| Compound | Space group | Case | Functional | Result |
|---|---|---|---|---|
| PdGe | P63/mmc | - | HSE06 | computed band gap E_g 0.0 eV |
| ULa6O12 | R-3 | +1% biaxial strain parallel to (0001) | r2SCAN | strain perpendicular to the (0001) plane -0.759 % |
| AlPtBa2 | R3m | - | MACE-MPA-0 (machine-learned potential) | elastic modulus C44 4.44 GPa; ν (Hill average) 0.303; longitudinal acoustic velocity (polycrystalline average) 2.303 km s⁻¹; transverse elastic wave velocity in the polycrystal 1.225 km s⁻¹; θ_D from the mean sound velocity 119.1 K |
| GaAl2P3 | P3m1 | +1.6% uniaxial strain along [0001] | HSE06 | computed band gap E_g 2.2 eV |